Simulation summary

Within rev-vdW-DF2//r2SCAN+rVV10, the reaction Ge2H6(g) → GeH3* + GeH3* (dissociative adsorption; the two halves go to facing atoms of two dimer rows) at whichever two nearby dimer atoms give the lowest path (bare Si and bare Si) on bare Si(001)-2×1 in a supercell containing four dimers (1.18 nm² cell) (remark: r2SCAN+rVV10 missed its lab check on barriers; a spin crossing wasn't calculated; a state with two lone dangling bonds may have a lower, spin-polarized form; its electronic state is in doubt) is found to have a reverse barrier height E_b,rev of 1.74 eV.
The reaction O-Hf(NEtMe)3* + AcOH → O-Hf(NEtMe)2(OAc)* + HNEtMe (co-reactant's ligand exchange; following O-H* + Hf(NEtMe)4 → O-Hf(NEtMe)3* + HNEtMe; the grafted Hf is bonded to one O and one OH of the surface) on α-cristobalite SiO₂(101) with 4.9 Q3 silanols (single Si-OH) per nm² (1.63 nm² cell) was studied in r2SCAN+rVV10 (remark: this method missed its lab check on barriers; a higher saddle may lie on the way; other bonds change too; the saddle may be that of another motion), where its reverse barrier height with respect to the products in their adsorbed state equals 1.44 eV.